First-principles data

cubic SnSe₂ (tin selenide) in No. 227 was studied in HISS+SOC (remark: doubtful: it includes the strain energy of another functional's geometry), where its energy relative to the octahedral (1T) structure equals 2.40 meV/atom.